Computed values

crystal	space group	functional	theoretical direct gap Eg,dir with spin-orbit coupling included [eV]
PoS2Sc2	Immm	r2SCAN+rVV10	0.80
TlMgSbS3	P21/m	r2SCAN+rVV10	1.62